Simulation summary

compound & symmetry & system & method & result \\
\hline
DyZrN2 & R-3m & - & DFT-r2SCAN & bulk modulus 221 GPa \\
NaSbSe2 & R-3m & - & RPA on RPBE's orbitals, for r²SCAN+rVV10's lowest face & surface energy by the RPA 0.27 J/m² \\
Cd2ZnSe2S & Cmc21 & - & r²SCAN+rVV10 & shear modulus 19 GPa; Young's modulus 52 GPa \\
Cu2Al2TeS3 & C2 & interstitial Br & the study of a defect (r²SCAN, against HSE06's band edges) & defect's formation energy in mid-gap, under the growth that favours it 3.30 eV; interstitial's formation energy in mid-gap, from its element 2.06 eV \\
AuBi2 & P-3m1 & - & r²SCAN+D4 & volume 28.1 Å³ per atom \\
(001)-oriented samarium orthovanadate surface & I41/a & - & RPBE & adsorption energy of H by RPBE 0.52 eV \\
SrNi2(AsO4)2 & R-3 & neutral O vacancy (V_O), at the O-rich extreme & r²SCAN+U & formation energy 2.19 eV \\
Fe2Pt3Al & Cmmm & - & DFT-r2SCAN & volume 14.1 Å³ per atom \\